First-principles data

| crystal | symmetry | case | functional | remark | substitution energy [eV] |
|---|---|---|---|---|---|
| C11b Cr2Al | I4/mmm | Rh substituting for Cr, 1 in 18 | r²SCAN | - | -1.26 |
| cubic InNi4Zr | F-43m | nickel-site cobalt (Co_Ni), 1 in every 16 substituted | vdW-DF-C09 | doubtful: it includes the strain energy of another functional's geometry | 0.27 |
| fergusonite NbYO4 | C2/c | yttrium-site cadmium (Cd_Y), 1 in every 4 substituted | PET-OMat-S (machine-learned potential) | - | 8.54 |
| orthorhombic ZrMnCuS4 | Imma | sulfur-site arsenic (As_S) (next to 1 Cu, 1 Mn and 2 Zr), 1 in every 16 substituted | HSE | doubtful: it includes the strain energy of another functional's geometry | 2.13 |
| ilmenite CdSnO3 | R-3 | Re substituting for Cd, 1 in 8 | PET-OMat-S+D3(BJ) (machine-learned potential) | - | 3.11 |
| MgPbBr4 | P2/m | Sb substituting for Pb, 1 in 4 | PET-OMat-S+D3(BJ) (machine-learned potential) | - | 2.19 |
| cubic FeMoV2 | Fm-3m | iron-site manganese (Mn_Fe), 1 in every 8 substituted | GGA-PBEsol | - | -0.15 |
| Pb6SSeTe4 | P1 | In substituting for Pb (next to 2 S and 4 Te), 1 in 18 | LDA | doubtful: it includes the strain energy of another functional's geometry | 0.28 |
| BiTaO4 | P-1 | Pt substituting for Bi (site 2 of 2), 1 in 4 | GGA-PBEsol | - | 3.95 |
| TiSnPt2S8 | P2/m | Rh substituting for Pt (site 1 of 2), 1 in 4 | rev-vdW-DF2 | - | 0.28 |
| triclinic Ge7Si7C2 | P1 | carbon-site nitrogen (N_C) (next to 4 Si), 1 in every 4 substituted | HSE | - | -1.20 |
| Ca6IrAg5 | C2/m | Cd substituting for Ag (next to 8 Ca), 1 in 15 | HSE | - | 0.16 |
| rhombohedral Sn2Co3Ti2 | R3m | cobalt-site aluminum (Al_Co) (site 2 of 3), 1 in every 12 substituted | r²SCAN | - | 0.92 |
| trigonal GaIn2Se2S | P3m1 | selenium-site phosphorus (P_Se) (site 2 of 4), 1 in every 16 substituted | r2SCAN+D3(BJ) | - | 2.06 |
| Ba2BiTaO6 | R-3 | Pb substituting for Bi, 1 in 4 | GGA-PBEsol | - | 0.98 |
| tetragonal CoLaGe3 | I4mm | germanium-site tin (Sn_Ge) (5-fold site), 1 in every 15 substituted | HSE | - | 0.57 |